Simulation summary

FeSO4F (C2/c), Sn substituting for Fe, 1 in 4 by r²SCAN (remark: not the ground state) → lattice parameter along the a axis 7.437 Å, lattice constant b 7.101 Å, cell length c 7.431 Å, doped-site bond distance d_avg, averaged over the 6 nearest neighbours 2.019 Å, atomic volume change ΔΩ/Ω_0 2.822 %
intermetallic Ti4W (P2_1/m, #11) by rev-vdW-DF2 → N(E) within ~0.2 eV of E_F 1.409 states/eV per atom